DFT results

With r2SCAN, we obtain for the bcc Mo Σ13 (510)[001] symmetric tilt grain boundary containing Nb (substituting on the most compressed Mo site, one solute atom per 0.76 nm²) (remark: this method missed its lab check) an E$_{seg}$ relative to a substitutional site in bulk Mo (negative if bound) of 0.28 eV.